DFT results

When CaSO [Imm2, orthorhombic] is calculated with MS1, the formation energy is -1.85 eV/atom.
When Pt3Al5 [Cmmm, orthorhombic] (on the lattice of Pt3Cu5) is calculated with DFT (PBEsol), the theoretical band-gap energy is 0.00 eV.
When SrLa3Mg4 [P4/mmm] is calculated with hybrid DFT (HSE06), the average volume per atom is 32.8 Å³/atom.
We ran AM05 on CoFe3Ni4 [P4/mmm, tetragonal] and found that its theoretical band-gap energy is 0.00 eV.
When unstrained SnO2 (P42/mnm) is measured, the electron mass is 0.3 m_e (density-of-states). We ran DFT (PBEsol) on rutile stannic oxide (-3% biaxial strain in the (100) plane) and found that its conduction-band effective mass is 0.22 m0.
We ran DFT (PBEsol) on Ca2In6Cd [P-3m1, trigonal] (remark: without LO-TO splitting) and found that its highest-frequency Γ mode without LO–TO splitting is 169 cm⁻¹.
When Ti4CoPd [P4/mmm, tetragonal] is calculated with DFT (PBEsol), the transverse elastic wave velocity in the polycrystal is 2.950 km/s and the Θ_D (elastic) is 403.0 K.
When In2Al4N5As [P3m1, trigonal] is calculated with PET-OMat-S (machine-learned potential), the formation energy is -0.63 eV/atom.
When ScCa2TaO6 [Fm-3m, cubic] is calculated with HSE06+BSE, the refractive index n at 589 nm with electron-hole interaction is 2.215.
When Mg4TaNbO9 [P3c1] is calculated with HSE06+BSE, the E_b (lowest direct exciton) is 1.363 eV, the E_X (lowest bright state) is 4.318 eV and the refractive index n at 589 nm with electron-hole interaction is 1.990.
We ran rev-vdW-DF2 on C2N2 [Pbca] (at 2 GPa) and found that its conduction-band effective mass is 1.85 m0.
We ran DFT (r2SCAN) on LaRhPdSbAs [P4/nmm, tetragonal] (-1.5% biaxial strain in the (001) plane) and found that its average volume per atom is 20.4 Å³/atom.